First-principles data

| crystal | symmetry | theory | shear modulus G [GPa] | modulus of elasticity [GPa] |
|---|---|---|---|---|
| ZnTeF6 | R-3, No. 148 | r2SCAN+rVV10 | 22 | 53 |
| CrBaTeO6 | C2, No. 5 | r2SCAN | 38 | 101 |
| terbium thorium nitride Tb3ThN4 | Cmmm, No. 65 | r2SCAN | 114 | 280 |
| Sc3MgPt2 | Pmc21 | r2SCAN | 21 | 59 |
| Sc3Au5 intermetallic | P4/mmm, No. 123 | r2SCAN | 47 | 125 |
| lithium cadmium vanadium oxide LiCdVO4 | Cmcm, No. 63 | r2SCAN | 38 | 101 |
| LiBC | P63/mmc, No. 194 | r2SCAN+rVV10 | 142 | 328 |
| alpha-V2CoO6 | C2/m, No. 12 | r2SCAN+U+rVV10 | 52 | 133 |